First-principles data

transition-state theory on ωB97M-V//r2SCAN+rVV10 gives the reaction Si2H6(g) + H* → Si2H5* + H2(g) (exchange with a surface group; the molecule's Si atom gives one of its own H atoms to the leaving group, and takes the surface's) at a surface Ge atom on Ge(001)-2x1:H (slab model with a 2.56 nm² lateral cell) (remark: not checked against measurements) a decadic logarithm of the rate per available site in 1/s, from the gas phase over the barrier, at 1 Torr and 300 °C of -12.8, a decadic logarithm of the rate per available site in 1/s, from the gas phase over the barrier, at 1 Torr and 400 °C of -10.3, a decadic logarithm of the rate per available site in 1/s, from the gas phase over the barrier, at 1 Torr and 500 °C of -8.5, a log10 k_ads→TS (k in s⁻¹) at 300 °C of -6.2, a log10 k_ads→TS (k in s⁻¹) at 400 °C of -3.2 and a log10 k_ads→TS (k in s⁻¹) at 500 °C of -1.0.

transition-state theory on HSE06-D3(BJ)//r2SCAN+rVV10 gives the ligand transfer F* + SiHCl(CH3)2 → H* + SiFCl(CH3)2, which hands H to a top Si atom (originally bonded to 3 O and 1 F) on F-covered amorphous SiO2 (4.1 F atoms/nm²) (periodic surface cell, 1.45 nm² in area) (remark: r2SCAN+rVV10 missed its lab check on barriers; one patch of a glass that a learned potential made; the surface is metastable, as it has a lower form) a log10 of the rate in s⁻¹ at which a free site reacts over the barrier with the gas at 1 Torr, 150 °C of -16.3, a log10 of the rate in s⁻¹ at which a free site reacts over the barrier with the gas at 1 Torr, 250 °C of -13.1, a log10 of the rate in s⁻¹ at which a free site reacts over the barrier with the gas at 1 Torr, 350 °C of -10.9, a log10 k_ads→TS (s⁻¹) at 150 °C, adsorbed state as reactant of -10.4, a log10 k_ads→TS (s⁻¹) at 250 °C, adsorbed state as reactant of -6.1 and a log10 k_ads→TS (s⁻¹) at 350 °C, adsorbed state as reactant of -3.2.

transition-state theory on HSE06-D3(BJ)//r2SCAN+rVV10 with a CCSD(T) cluster correction gives the reaction GeH3SiH3(g) + H* → GeH3* + SiH4(g) (exchange with a surface group; the molecule's Ge atom gives one of its own H atoms to the leaving group, and takes the surface's) at a surface Si atom on 2×1-reconstructed silicon (001) surface passivated with hydrogen (simulation box cross-sectional area: 2.36 nm2) (remark: not checked against measurements) a decadic logarithm of the rate of passage over the barrier (s⁻¹ per empty site) starting from gas at 1 Torr and 400 °C of -7.3, a decadic logarithm of the rate of passage over the barrier (s⁻¹ per empty site) starting from gas at 1 Torr and 600 °C of -5.0, a decadic logarithm of the rate of passage over the barrier (s⁻¹ per empty site) starting from gas at 1 Torr and 800 °C of -3.5, a decadic logarithm of the rate of passage over the barrier (s⁻¹ per empty site) starting from gas at 1 Torr and 1000 °C of -2.4, a log10 surface reaction rate constant (s⁻¹, from the adsorbed state, 400 °C) of 0.5 and a log10 surface reaction rate constant (s⁻¹, from the adsorbed state, 600 °C) of 3.4.